intermetallic Ti5Co6Cu [Immm, no. 71] by r²SCAN → volume 12.4 Å³ per atom
intermetallic Ta6Mo2W3Co [Immm, no. 71] by r²SCAN → volume 16.3 Å³ per atom
Ga4AlAsSb4 [Cm, no. 8] by r²SCAN → volume 27.6 Å³ per atom
magnesium zinc platinum silicide (Mg3ZnPt6Si2) [R3m, no. 160] by PET-OMAD-S (machine-learned potential) → volume 15.7 Å³ per atom
AlAsS4 [I-4, no. 82] by r²SCAN+D3(BJ)-ATM → volume 23.5 Å³ per atom
Ti3Nb3Ge2Si [P-62m, no. 189] by PBEsol → volume 15.9 Å³ per atom
Sr4CaCdP2Bi2 [P4/mmm] by PBEsol → volume 33.4 Å³ per atom
Hf3ZrPt4Ga2Bi2 [C2] by PBEsol → volume 20.8 Å³ per atom
Ru8Si3Ge9 [P1] by PET-MAD-S 1.6 (machine-learned potential) → volume 14.9 Å³ per atom
LaLu2NiAl3Ge2 [Amm2, no. 38] by PET-OMat-S (machine-learned potential) → volume 19.7 Å³ per atom
La2CoPdGe2N2 [P-4m2, no. 115] by r²SCAN → volume 16.7 Å³ per atom
intermetallic IrNi4Zn5 [P4/mmm, no. 123] by PET-OMat-S (machine-learned potential) → volume 12.4 Å³ per atom
hafnium tin sulfide (HfSnS4) [Imma, no. 74] by PET-MAD-S 1.6 (machine-learned potential) → volume 23.4 Å³ per atom
PtPdSe2S2 [C2/m, no. 12] by r²SCAN+D3(BJ) → volume 21.0 Å³ per atom
intermetallic Y3Zn2Ag [P-3m1, no. 164] by r²SCAN → volume 23.1 Å³ per atom
CdHgTe2 [Pnma] by r²SCAN → volume 41.4 Å³ per atom
Ti3Ru3IrPt2Sn3 [Imm2, no. 44] by MACE-MPA-0 (machine-learned potential) → volume 15.9 Å³ per atom
strontium calcium chromium oxide (SrCaCr2O8) [I-4m2, no. 119] by r²SCAN+rVV10 → volume 14.3 Å³ per atom
MoWO6 [P1] by N12 (remark: doubtful) → volume 13.9 Å³ per atom
TiSbP3 [Pm] by PBEsol → volume 18.2 Å³ per atom
intermetallic Nb6MoW [Cmmm, no. 65] by r²SCAN → volume 17.3 Å³ per atom
intermetallic YIn2Sc3Pd6 [Immm, no. 71] by PET-MAD-S 1.6 (machine-learned potential) → volume 18.2 Å³ per atom
Sb4AsPTeS3 [Cm, no. 8] by r²SCAN+D3(BJ) → volume 25.6 Å³ per atom
BaAlSiF [P4/nmm] by PBEsol → volume 21.1 Å³ per atom